{"compound": "C4Nb2SiTi", "space_group": "P3m1", "system": "uniaxial strain ∥ [11-20]: +1.6%", "method": "r2SCAN+SOC", "average DOS within approximately ±0.2 eV of the Fermi level [states/eV per atom]": 0.404, "strain-induced change in total energy [meV per atom]": 1.764, "uniaxial stress (tension positive) [GPa]": 2.468}
{"compound": "AgAs3Au4Ba2", "space_group": "P-4m2", "method": "PBEsol", "average DOS within approximately ±0.2 eV of the Fermi level [states/eV per atom]": 0.302}
{"compound": "Br6InNiV", "space_group": "P312", "method": "PBEsol", "remark": "not the ground state", "average DOS within approximately ±0.2 eV of the Fermi level [states/eV per atom]": 0.715, "spin polarization ratio near the Fermi energy [%]": 63.54, "G_VRH [GPa]": 11.13, "polycrystalline Young's modulus (Hill) [GPa]": 27.52, "C11 [GPa]": 50.15, "C12 [GPa]": 19.10}
{"compound": "In5PAs2Sb2", "space_group": "C2/m", "method": "r2SCAN+SOC", "average DOS within approximately ±0.2 eV of the Fermi level [states/eV per atom]": 0.454}
{"compound": "GaRh", "space_group": "Pm-3m", "system": "using the CoGa cell parameters", "method": "HSE06", "average DOS within approximately ±0.2 eV of the Fermi level [states/eV per atom]": 0.189, "Fermi-surface average of v_F [10⁵ m/s]": 8.164}
{"compound": "Pb2Pd", "space_group": "I4/mcm", "system": "using the PdIn2 cell parameters", "method": "HSE06", "average DOS within approximately ±0.2 eV of the Fermi level [states/eV per atom]": 0.370}
{"compound": "CGe4Si", "space_group": "P3m1", "system": "uniaxial strain ∥ [1-100]: +0.75%", "method": "HSE06", "average DOS within approximately ±0.2 eV of the Fermi level [states/eV per atom]": 0.057, "strain-induced change in total energy [meV per atom]": 0.456, "uniaxial stress (tension positive) [GPa]": 1.067}
{"compound": "AuPtRuV", "space_group": "Pmmm", "system": "+1.5% biaxial strain parallel to (100)", "method": "PBEsol", "average DOS within approximately ±0.2 eV of the Fermi level [states/eV per atom]": 0.987, "Fermi-surface average of v_F [10⁵ m/s]": 2.721, "spin polarization ratio near the Fermi energy [%]": 47.56, "maximum atom-resolved spin moment [μ_B]": 0.834, "strain-induced change in total energy [meV per atom]": 6.488, "average in-plane stress (tensile positive) [GPa]": 4.674}
{"compound": "Sn2TiTe6", "space_group": "C2/m", "method": "optPBE-vdW", "average DOS within approximately ±0.2 eV of the Fermi level [states/eV per atom]": 0.626}
{"compound": "Co2PtTi", "space_group": "P4/mmm", "system": "-0.75% biaxial strain parallel to (001)", "method": "mBEEF", "remark": "doubtful", "average DOS within approximately ±0.2 eV of the Fermi level [states/eV per atom]": 0.369, "Fermi-surface average of v_F [10⁵ m/s]": 3.899, "spin polarization ratio near the Fermi energy [%]": -85.14, "maximum atom-resolved spin moment [μ_B]": 1.431, "strain-induced change in total energy [meV per atom]": 1.810, "average in-plane stress (tensile positive) [GPa]": -2.839}
{"compound": "chromium tetraboride", "space_group": "Immm", "system": "uniaxial strain ∥ [100]: -0.8%", "method": "LDA", "average DOS within approximately ±0.2 eV of the Fermi level [states/eV per atom]": 0.090, "strain-induced change in total energy [meV per atom]": 0.700, "uniaxial stress (tension positive) [GPa]": -3.852}
{"compound": "InGa2", "space_group": "I4/mmm", "method": "HSEsol", "average DOS within approximately ±0.2 eV of the Fermi level [states/eV per atom]": 0.304, "Fermi-surface average of v_F [10⁵ m/s]": 13.29}
{"compound": "In3Ni2", "space_group": "P-3m1", "system": "+1.6% strain along the [11-20] axis, no transverse cell relaxation", "method": "AM05", "average DOS within approximately ±0.2 eV of the Fermi level [states/eV per atom]": 0.347}
{"compound": "Al4La", "space_group": "I4/mmm", "system": "using the Mg4La cell parameters", "method": "MS1", "average DOS within approximately ±0.2 eV of the Fermi level [states/eV per atom]": 0.579}
{"compound": "Zr3N2", "space_group": "R-3m", "method": "OFR2", "average DOS within approximately ±0.2 eV of the Fermi level [states/eV per atom]": 0.478}
{"compound": "AgZn2Zr", "space_group": "F-43m", "method": "MS2", "average DOS within approximately ±0.2 eV of the Fermi level [states/eV per atom]": 0.357, "Fermi-surface average of v_F [10⁵ m/s]": 6.512}
{"compound": "CoGa2", "space_group": "P4/mmm", "system": "-1% biaxial strain in the (110) plane", "method": "rev-vdW-DF2", "average DOS within approximately ±0.2 eV of the Fermi level [states/eV per atom]": 0.548, "Fermi-surface average of v_F [10⁵ m/s]": 5.279, "strain-induced change in total energy [meV per atom]": 2.218, "average in-plane stress (tensile positive) [GPa]": -2.263}
{"compound": "PbSiSn", "space_group": "Imm2", "method": "LDA", "average DOS within approximately ±0.2 eV of the Fermi level [states/eV per atom]": 0.126, "G_VRH [GPa]": 26.87, "polycrystalline Young's modulus (Hill) [GPa]": 68.54, "isotropic Poisson ratio (VRH)": 0.276, "polycrystalline longitudinal sound velocity [km/s]": 3.590, "polycrystalline transverse sound velocity [km/s]": 1.998}
{"compound": "ruthenium", "system": "+3% strain along the [0001] axis, no transverse cell relaxation", "method": "N12", "average DOS within approximately ±0.2 eV of the Fermi level [states/eV per atom]": 0.888, "Fermi-surface average of v_F [10⁵ m/s]": 6.076, "uniaxial stress (tension positive) [GPa]": 17.98}
{"compound": "AlGa2Zr", "space_group": "I-4m2", "method": "SCAN+rVV10", "average DOS within approximately ±0.2 eV of the Fermi level [states/eV per atom]": 0.269, "Fermi-surface average of v_F [10⁵ m/s]": 7.615}
{"compound": "CdGaZr4", "space_group": "I422", "system": "uniaxial strain ∥ [110]: -2%", "method": "r2SCAN+SOC", "average DOS within approximately ±0.2 eV of the Fermi level [states/eV per atom]": 1.127, "strain-induced change in total energy [meV per atom]": 2.373, "uniaxial stress (tension positive) [GPa]": -1.470}
{"compound": "Ag2AlCu", "space_group": "P4mm", "method": "TM", "average DOS within approximately ±0.2 eV of the Fermi level [states/eV per atom]": 0.253, "Fermi-surface average of v_F [10⁵ m/s]": 9.358}
{"compound": "Zr2AgAl", "space_group": "Pmm2", "system": "on the lattice of Zr2AgIn", "method": "LDA", "average DOS within approximately ±0.2 eV of the Fermi level [states/eV per atom]": 0.763, "Fermi-surface average of v_F [10⁵ m/s]": 2.981}
{"compound": "Co7Mn", "space_group": "Fm-3m", "method": "LDA", "average DOS within approximately ±0.2 eV of the Fermi level [states/eV per atom]": 1.770, "spin polarization ratio near the Fermi energy [%]": 13.39, "maximum atom-resolved spin moment [μ_B]": 1.329}